Crystal, System, Theory, Remark, Result
solid Co(C10H20N3S2)3 (C10H20N3S2 has SMILES CCN(CC)C(=S)N=C([S-])N(CC)CC), "molecular crystal, space group P21/c, 4 formula units per primitive cell", rev-vdW-DF2, -, ρ 1.378 g cm⁻³; unique-axis cell parameter 42.632 angstrom
monoclinic (P21/c) Hf0.5Zr0.5O2 with Ca on 3.12% of the cation sites and compensating vacancies on 1.56% of the O sites, "clamped to the polar phase's (001) plane at +3% biaxial strain, in its own lowest orientation, one quasi-random Zr16Hf15CaO63 cell", r²SCAN+rVV10, -, ρ 7.605 g cm⁻³; effective polar phonon wavenumber 337 cm-1
solid Ru(C8H10O)(acac)2 (C8H10O has SMILES C1=CC2CC=CC(C1)O2), "P-1 phase, molecular solid, 2 formula units in each primitive cell", rev-vdW-DF2, -, ρ 1.694 g cm⁻³
tetragonal (P42/nmc) ZrO2 with Co on 6.25% of the cation sites and compensating vacancies on 3.12% of the O sites, "stress-free, one quasi-random Zr30Co2O62 cell", r²SCAN+rVV10, -, ρ 5.991 g cm⁻³; effective polar phonon wavenumber 226 cm-1
"m-phase Hf0.5Zr0.5O2 (P21/c), Mg dopant at 3.12% of cation sites, O vacancies at 1.56% (charge-compensating) and 3.12% (uncompensated) of O sites", "no applied stress, one SQS realization with cell contents Zr16Hf15MgO61", r²SCAN+rVV10, -, ρ 7.726 g cm⁻³; effective polar phonon wavenumber 349 cm-1
"m-phase HfO2 (P21/c), La dopant at 6.25% of cation sites, O vacancies at 1.56% (charge-compensating) and 1.56% (uncompensated) of O sites", "no applied stress, one SQS realization with cell contents Hf30La2O62", r²SCAN+rVV10, -, ρ 9.916 g cm⁻³; effective polar phonon wavenumber 331 cm-1
wurtzite GaN alloyed with Sc at 33.3% of the cation sites, "no applied stress, one SQS realization with cell contents Ga32Sc16N48", r²SCAN+rVV10, -, "ρ 5.123 g cm⁻³; effective polar phonon wavenumber perpendicular to c 540 cm-1; ω_eff,∥ of the polar phonons (∥ c) 468 cm-1"
Ca/Nb co-doped tetragonal HfO2 (P42/nmc) with 3.12% Ca and 6.25% Nb on the cation sites, "no applied stress, one SQS realization with cell contents Hf29Nb2CaO64", r²SCAN+rVV10, "the tetragonal cell is distorted, and is tetragonal only on average", ρ 10.071 g cm⁻³; effective polar phonon wavenumber 262 cm-1
wurtzite GaN alloyed with Gd at 33.3% of the cation sites, "(0001) film, biaxial strain ε = -1%, one quasi-random cation arrangement in a Ga32Gd16N48 cell", r²SCAN+rVV10, -, "ρ 7.046 g cm⁻³; effective polar phonon wavenumber perpendicular to c 475 cm-1; ω_eff,∥ of the polar phonons (∥ c) 416 cm-1"
solid Zr(C13H21)(Me)3 (C13H21 has SMILES CC(C)(C)c1cc[c-](C(C)(C)C)c1), "hypothetical molecular crystal isostructural with its hafnium counterpart, space group P21/c, 4 formula units per primitive cell", rev-vdW-DF2, -, ρ 1.256 g cm⁻³; unique-axis cell parameter 9.356 angstrom
monoclinic (P21/c) HfO2 with Al on 6.25% of the cation sites and compensating vacancies on 1.56% of the O sites, "clamped to the polar phase's (111) plane at +1% biaxial strain, in its own lowest orientation, one quasi-random Hf30Al2O63 cell", r²SCAN+rVV10, the monoclinic phase is strongly distorted, ρ 9.536 g cm⁻³; effective polar phonon wavenumber 259 cm-1
polar Pca2₁ HfO2 with cation-site fractions of 6.25% Sc and 6.25% Nb, "no applied stress, one SQS realization with cell contents Hf28Sc2Nb2O64", r²SCAN+rVV10, -, ρ 9.925 g cm⁻³; effective polar phonon wavenumber 310 cm-1
Li-Al co-doped wurtzite ZnO with 25% Li and 25% Al on the cation sites, "no applied stress, one SQS realization with cell contents Zn24Li12Al12O48", r²SCAN+rVV10, -, "ρ 4.372 g cm⁻³; effective polar phonon wavenumber perpendicular to c 412 cm-1; ω_eff,∥ of the polar phonons (∥ c) 410 cm-1"
amorphous-phase CaSi, formed by rapid cooling of the melt, GGA-PBEsol, a learned potential made the glass, ρ 2.30 g cm⁻³; volume change from the Cmcm crystal with as many atoms (uncertain by 0.5 points or more) 6.8 %
polar orthorhombic (Pca21) HfO2 with uncompensated vacancies on 1.56% of the O sites, "(111) film at 0% biaxial strain, Hf32O63 cell", r²SCAN+rVV10, -, ρ 10.561 g cm⁻³; effective polar phonon wavenumber 314 cm-1
solid Mo(C11H19N2)3(NMe2) (C11H19N2 has SMILES CC(C)(C)c1cc(C(C)(C)C)[n-]n1), "molecular crystal, P-1, Z = 2 (primitive cell), ordered model of the disordered structure", rev-vdW-DF2, -, ρ 1.211 g cm⁻³